[transition-state theory on rev-vdW-DF2//r²SCAN+rVV10] hydroxylated (-111) surface of monoclinic HfO2 with terminal and bridging OH coverages of 2.3 and 2.3 nm⁻², respectively, tricarbonyl(2,3-dimethylbutadiene)ruthenium adsorbed, slab cell with a surface area of 1.31 nm² (remark: not checked against measurements): Arrhenius activation energy of molecular desorption (250 °C) = 0.69 eV, log10 of the rate constant of molecular desorption in s⁻¹ (150 °C) = 10.6, log10 of the rate constant of molecular desorption in s⁻¹ (250 °C) = 12.2
[transition-state theory on ωB97M-V//r²SCAN+rVV10] amorphous SiO2 film surface with an areal OH density of 4.1/nm², reaction [C2H3O2]* + RuCpEt(CO)2 → [C2H3O2]Ru(C5H5)Et(CO)* + CO (RuCpEt(CO)2 = dicarbonyl(cyclopentadienyl)(ethyl)ruthenium) at a full inhibitor layer of acetic acid (bound by AcOH + OH* → C2H3O2* + H2O; 3.4 per nm²), 1.45 nm² slab cell, gas phase at 10 Pa (remark: not checked against measurements; an unconfirmed saddle; one patch of a glass that a learned potential made; the slab has a lower form; with estimated vibrations): log10 of the net rate per site in s⁻¹, ignoring competing reactions (150 °C) = -21.4, log10 of the net rate per site in s⁻¹, ignoring competing reactions (250 °C) = -17.5, log10 of the net rate per site in s⁻¹, ignoring competing reactions (350 °C) = -14.9
[transition-state theory on rev-vdW-DF2//r²SCAN+rVV10] TiN(111), with a full layer of F in the places of the next N, reaction Ru(dmbd)(CO)3 → Ru(dmbd)(CO)2* + CO (Ru(dmbd)(CO)3 = tricarbonyl(2,3-dimethylbutadiene)ruthenium), 0.93 nm² cell, gas at 10 Pa (remark: this method missed its lab check on sticking probabilities; a higher saddle may lie on the way; an upper limit): Arrhenius activation energy of the reaction from the adsorbed state (250 °C) = 1.73 eV, log10 of the rate constant of the reaction from the adsorbed state in s⁻¹ (250 °C) = -3.0, log10 of the reaction probability per collision (250 °C) = -17.4
[transition-state theory on rev-vdW-DF2//r²SCAN+rVV10] clean Cu(111) surface, reaction HfCp2Me2 → Hf(C5H5)2Me* + Me* (HfCp2Me2 = bis(cyclopentadienyl)dimethylhafnium) at a full inhibitor layer of butanethiol (bound by BuSH → C4H9S* + ½ H2; 6.1 per nm²), less one molecule per cell,, 1.48 nm² slab cell, gas phase at 10 Pa (remark: not checked against measurements; from a constrained structure, not a true saddle; the final products' energy is unknown; with estimated vibrations): log10 of the net rate per site in s⁻¹, ignoring competing reactions (150 °C) = -44.8, log10 of the net rate per site in s⁻¹, ignoring competing reactions (250 °C) = -36.6, log10 of the net rate per site in s⁻¹, ignoring competing reactions (350 °C) = -31.0
[r²SCAN+rVV10] GaN(0001) with every outermost Ga atom capped, 75% by OH and 25% by H2O, RuO4 adsorbed, slab cell with a surface area of 1.05 nm² (remark: the polar slab has an unscreened field; the slab has a lower form): shortest distance from the molecule's O to the surface's H = 2.10 Å, net Bader charge of the adsorbed molecule = -0.04 e
[transition-state theory on rev-vdW-DF2//r²SCAN+rVV10] bare Ru(0001), bis(cyclopentadienyl)cobalt adsorbed on a full inhibitor layer of butanethiol (bound by BuSH → C4H9S* + ½ H2; 5.7 per nm²), less one molecule per cell,, 1.57 nm² cell (remark: not checked against measurements; with estimated vibrations): log10 of the rate constant of molecular desorption in s⁻¹ (150 °C) = 12.3
[transition-state theory on r²SCAN+rVV10] OH-covered wurtzite CoO(0001) (5.7 bridging OH/nm²) as a model for the native oxide on Co, reaction O-H* + Ru(tmm)(CO)3 → O-Ru(CO)3(tmm·H)* (Ru(tmm)(CO)3 = tricarbonyl(trimethylenemethane)ruthenium) at a full inhibitor layer of (dimethylamino)trimethylsilane (bound by SiMe3(NMe2) + H* → SiC3H9* + C2H7N; 2.8 per nm²), less one molecule per cell,, 1.40 nm² slab cell, gas phase at 10 Pa (remark: not checked against measurements; the product can fall back, so it assumes a further step that takes 1 s; with estimated vibrations): log10 of the net rate per site in s⁻¹, ignoring competing reactions (150 °C) = -10.7, log10 of the net rate per site in s⁻¹, ignoring competing reactions (250 °C) = -11.3, log10 of the net rate per site in s⁻¹, ignoring competing reactions (350 °C) = -11.7
[transition-state theory on rev-vdW-DF2//r²SCAN+rVV10] clean W(110) surface, reaction 2 SiC4H11O3* → SiC4H10O3* + C4H10 + SiH2O3* at a full inhibitor layer of butyltrihydroxysilane (bound by Si(nBu)(OH)3 → SiC4H11O3* + ½ H2; 5.4 per nm²), slab cell with a surface area of 1.48 nm² (remark: r2SCAN+rVV10 missed its lab check on layers' densities and losses; other bonds change too; the products may lie far above their lowest places; with estimated vibrations): log10 of the reverse rate constant in s⁻¹ (250 °C) = -11.0
[r²SCAN+rVV10] amorphous WO3, OH coverage 4.1 nm⁻² (native WOx model), reaction MoCl5 → MoCl4* + Cl* at a full inhibitor layer of acetic acid (bound by AcOH + OH* → C2H3O2* + H2O; 3.4 per nm²), slab cell with a surface area of 1.46 nm² (remark: one patch of a glass that a learned potential made): Bader charge of the reacting W atom at the transition state = 3.02 e, Bader charge of the reacting O atom at the transition state = -1.02 e, Bader charge of the reacting Mo atom at the transition state = 2.20 e, Bader charge of the reacting Cl atom at the transition state = -0.55 e
[transition-state theory on r²SCAN+rVV10] OH-terminated a-MoO3 (4.1 OH/nm²) as a model for molybdenum native oxide, reaction Hf(NMe2)4 → Hf(NMe2)3* + NMe2* (Hf(NMe2)4 = tetrakis(dimethylamido)hafnium) at a full inhibitor layer of 3-hexyne (bound by hexyne + H* → C6H11*; 2.7 per nm²), less one molecule per cell,, 1.46 nm² slab cell, gas phase at 10 Pa (remark: not checked against measurements; a surface atom is drawn up, over an unknown barrier; from a constrained structure, not a true saddle; one patch of a glass that a learned potential made; with estimated vibrations): log10 of the prefactor of the reaction from the adsorbed state in s⁻¹ (250 °C) = 9.9, log10 of the rate constant of the reaction from the adsorbed state in s⁻¹ (250 °C) = 9.6
[transition-state theory on HSE06-D3(BJ)//r²SCAN+rVV10] amorphous Si3N4 with 4.3 NH2 and 4.3 NH per nm², carrying the product of N-H* + CoCp2 → N-Co(C5H5)* + CpH, H2 adsorbed, 1.16 nm² slab cell, gas phase at 10 Pa (remark: not checked against measurements; a bond of the adsorbed molecule is much longer than in the gas; includes a rearrangement of the surface; one patch of a glass that a learned potential made; the precursor's own reaction is doubtful; the reference surface relaxed to a lower form; the slab has a lower form): log10 of the equilibrium fractional coverage by the intact molecule, ignoring reactions (250 °C) = -8.4
[transition-state theory on optB88-vdW//r²SCAN+rVV10] hydroxylated rutile SnO2(110), with 4.7 terminal OH and 4.7 bridging OH per nm², reaction O-H* + HfCp(NMe2)3 → O-Hf(C5H5)(NMe2)2* + HNMe2 (HfCp(NMe2)3 = (cyclopentadienyl)tris(dimethylamido)hafnium), 1.29 nm² cell, gas at 10 Pa (remark: r2SCAN+rVV10 missed its lab check on sticking probabilities; an electron probably moves on adsorption; an upper limit; no saddle was found; sensitive to the slab's thickness): log10 of the net rate per site in s⁻¹, ignoring competing reactions (150 °C) = 4.1, log10 of the net rate per site in s⁻¹, ignoring competing reactions (250 °C) = 4.1, log10 of the net rate per site in s⁻¹, ignoring competing reactions (350 °C) = 4.0, log10 of the net rate per site in s⁻¹, ignoring competing reactions (450 °C) = 4.0
[transition-state theory on rev-vdW-DF2//r²SCAN+rVV10] clean Mo(110) surface, reaction [C8H18O3P]* + MoO2Cl2 → Cl* + [C8H18O3P]MoO2Cl* at a full inhibitor layer of octylphosphonic acid (bound by OctPO3H2 → PC8H18O3* + ½ H2; 5.9 per nm²), 1.54 nm² slab cell, gas phase at 10 Pa (remark: not checked against measurements; a structure isn't fully relaxed; from a constrained structure, not a true saddle; its electronic state is in doubt; with estimated vibrations): log10 of the rate constant of the reaction from the adsorbed state in s⁻¹ (400 °C) = -25.1
[rev-vdW-DF2//r²SCAN+rVV10] bare Pt(111), reaction Ru(dmpd)2 → C14H21Ru* + H* (by C-H scission; Ru(dmpd)2 = bis(2,4-dimethylpentadienyl)ruthenium), 1.07 nm² cell (remark: not checked against measurements; its electronic state is in doubt): reaction energy (from the separated reactants to the adsorbed products) = -1.74 eV
[transition-state theory on rev-vdW-DF2//r²SCAN+rVV10] (2×1)-reconstructed Si0.5Ge0.5(100) with each dimer atom capped by one H, reaction Ge-H* + Ru(EtCp)2 → Ge-Ru(EtCp)* + EtCpH (Ru(EtCp)2 = bis(ethylcyclopentadienyl)ruthenium), 1.22 nm² slab cell, gas phase at 10 Pa (remark: not checked against measurements; one random arrangement of the alloy): Arrhenius activation energy of desorption of the gaseous product (250 °C) = 1.23 eV, log10 of the rate constant of desorption of the gaseous product in s⁻¹ (250 °C) = 7.8
[transition-state theory on ωB97M-V//r²SCAN+rVV10] amorphous Al2O3 film surface with an areal OH density of 7.2/nm², reaction O-H* + Ru(EtCp)(dmpd) → O-Ru(dmpd)* + EtCpH (Ru(EtCp)(dmpd) = (2,4-dimethylpentadienyl)(ethylcyclopentadienyl)ruthenium), 1.11 nm² slab cell, gas phase at 10 Pa (remark: r2SCAN+rVV10 missed its lab check on sticking probabilities; crowded by its periodic images; one patch of a glass that a learned potential made; the slab has a lower form): log10 of the rate constant of the reaction from the adsorbed state in s⁻¹ (250 °C) = -8.1
[rev-vdW-DF2//r²SCAN+rVV10] bare C54-TiSi2(001) slab, reaction Ru(EtCp)(dmpd) → C14H19Ru* + H* (by C-H scission; Ru(EtCp)(dmpd) = (2,4-dimethylpentadienyl)(ethylcyclopentadienyl)ruthenium), slab cell with a surface area of 1.57 nm² (remark: r2SCAN+rVV10 missed its lab check on barriers; a higher saddle may lie on the way; its electronic state is in doubt; the adsorbed molecule has a nearly broken bond; the slab has a lower form): activation barrier (from the adsorbed state) = 0.75 eV
[transition-state theory on r²SCAN+rVV10] Si(100)-(2×1), with one H on each dimer atom, carrying the product of Si-H* + Ru(tmm)(CO)3 → Si-Ru(CO)3(tmm·H)*, reaction Ru(CO)3(tmm·H)* + H2 → Ru(CO)2(tmm·H)(H2)* + CO, 1.18 nm² slab cell, gas phase at 10 Pa (remark: not checked against measurements; from a constrained structure, not a true saddle; the precursor's own reaction is doubtful; with estimated vibrations): log10 of the net rate per site in s⁻¹, ignoring competing reactions (150 °C) = -13.7, log10 of the net rate per site in s⁻¹, ignoring competing reactions (250 °C) = -10.4, log10 of the net rate per site in s⁻¹, ignoring competing reactions (350 °C) = -8.2, log10 of the net rate per site in s⁻¹, ignoring competing reactions (450 °C) = -6.6